First-principles data

CsPt2Se3 (No. 166) | r²SCAN | direction-averaged hole mass mh (harmonic mean): 1.294 m_0
Ga3AlP2Sb2 (No. 42) | PBE (remark: doubtful: the gap is so narrow that the bands may be inverted) | direction-averaged hole mass mh (harmonic mean): 0.078 m_0
Ga3AlN4 (No. 156) | PBEsol | direction-averaged hole mass mh (harmonic mean): 0.551 m_0
K2TaNbO6 (No. 225) | LDA (remark: doubtful) | direction-averaged hole mass mh (harmonic mean): 1.464 m_0
Mg2Zn3S5 (No. 160), (0001) in-plane biaxial strain of +3%, no out-of-plane cell relaxation | PBE | direction-averaged hole mass mh (harmonic mean): 0.536 m_0
TiSO5 (No. 62) | r2SCAN+D3(BJ) (remark: doubtful) | direction-averaged hole mass mh (harmonic mean): 1.685 m_0
SnGeHf2O8 (No. 35), at a pressure of 6 GPa | r²SCAN | direction-averaged hole mass mh (harmonic mean): 1.827 m_0
Na3Cl2I (P-3m1) | PBE | direction-averaged hole mass mh (harmonic mean): 0.785 m_0 | modulus of rigidity (Hill average): 11.71 GPa | isotropic Young's modulus in the Voigt–Reuss–Hill (VRH) scheme: 29.53 GPa | stiffness matrix element C11: 35.71 GPa | stiffness matrix element C12: 13.19 GPa
LaLuAl2O6 (No. 121) | r2SCAN+rVV10 | direction-averaged hole mass mh (harmonic mean): 1.134 m_0
2H delafossite AgInO2, -3% (0001) biaxial strain | LDA | direction-averaged hole mass mh (harmonic mean): 1.020 m_0 | energy difference ΔE with respect to the unstrained lattice: 17.79 meV/atom | average in-plane stress (tensile positive): -6.952 GPa
Lu2GaAlO6 (No. 8) | PBE (remark: doubtful) | direction-averaged hole mass mh (harmonic mean): 3.576 m_0
Pb2ZrSnO6 (No. 99) | PBE | direction-averaged hole mass mh (harmonic mean): 0.677 m_0
SiO2 (No. 15), +1.6% (010) biaxial strain | PBEsol (remark: doubtful) | direction-averaged hole mass mh (harmonic mean): 2.330 m_0
Sn2Sc2Se5 (Cm) | r²SCAN | direction-averaged hole mass mh (harmonic mean): 0.541 m_0
KLiBi2O6 (No. 146) | PBE (remark: doubtful: the gap is so narrow that the bands may be inverted) | direction-averaged hole mass mh (harmonic mean): 3.251 m_0
SnGeSi2O8 (No. 44), uniaxially strained by +0.5% along [010] | r²SCAN | direction-averaged hole mass mh (harmonic mean): 1.366 m_0 | energy difference ΔE with respect to the unstrained lattice: 0.247 meV/atom | σ_uniaxial (tensile > 0): 2.229 GPa